In the lab, bulk AlPO4 (phase not stated) shows an optical gap of 8.1 eV. According to PBEsol, the (100) aluminium phosphate surface (I-4) (10.1 Å thin film) has a calculated band gap of 3.90 eV. Measurements on SiO2 (phase not stated) find a band gap of 9.0 eV (300 K). At the HSE06+D3(BJ) level, SiO2 (P1) shows a calculated band gap of 7.55 eV. At the PBE+D3(BJ) level, an isolated sheet of AlVSe2S2 (Pm) (thickness of 2 layers) shows a calculated band gap of 0.00 eV. According to HSE06@PBE, the (111) vacancy-ordered double perovskite cesium hexabromostannate surface (6.2 Å thin film) has a calculated band gap of 2.93 eV. According to r2SCAN, the (100) surface of In2BSb3 (Imm2) (4.2 Å film) has a calculated band gap of 1.07 eV. At the PW91 level, ordered MgS0.5Te0.5 (Cm) shows a calculated band gap of 1.81 eV. When bulk Bi2O3 (P21/c) is measured, the band gap is 2.8 eV (approximate). At the HSE06@PBE level, the (010) surface of alpha-Bi2O3 (P21/c) (8.1 Å film) shows a calculated band gap of 3.47 eV. According to PBE+D3(BJ), NbMo3Te8 (Pm) has a calculated band gap of 0.00 eV.